First-principles data

With DFT-PBEsol, we obtain for Mg6S3SeTe2 in Cm a calculated energy band gap of 1.72 eV.

With PBEsol+DMFT, we obtain for PtNi2Te3Se3 in R3 a calculated energy band gap of 0.00 eV.

With SCAN, we obtain for V5Cr4 in I4/mmm a density of electronic states g(E) within roughly 0.2 eV on either side of the Fermi level of 0.939 states/eV per atom.

With DFT-HSE06, we obtain for RaIrPtO6 in P-31c (remark: doubtful: the run may have ended in a false, metastable or unconverged electronic or spin state) a maximum atom-resolved spin moment of 0.720 μB.

With DFT-r2SCAN, we obtain for niobium(IV) telluride in P63/mmc (remark: doubtful: it includes the strain energy of another functional's geometry) a formation enthalpy of -0.52 eV per atom.

With r2SCAN+rVV10, we obtain for Pb2CdBr6 in P-31m (uniaxially strained by -1.5% along [11-20], zero transverse strain) a mean nearest-neighbor separation of 2.851 Å, a minimum first-shell distance around Br of 2.797 Å and a d_max from Br to its first coordination shell of 3.032 Å.

Calculations on CrSn2 in Fddd with DFT-HSE06 yield a calculated energy band gap of 0.00 eV.

Calculations on magnesium cobaltite in Fd-3m with DFT-PBEsol (remark: doubtful) yield a calculated minimum direct band gap of 0.800 eV.